Calculated properties

At the r²SCAN+rVV10 level, the tetragonal AgCuHgGeTe₄ (213) surface in I4̄ shows a surface formation energy of 0.46 J/m².
At the r²SCAN level, the (010) surface of Ba(ClO3)2 in Fdd2 shows an electron affinity (semilocal DFT) of 1.48 eV and a semilocal ionization energy of 7.51 eV.
At the r²SCAN+rVV10 level, BiScSe in P4/nmm shows a calculated band gap of 0.00 eV.
According to r²SCAN, rhombohedral LiAg₃In in R3̄m has a shear modulus of 15 GPa and a modulus of elasticity in tension of 42 GPa.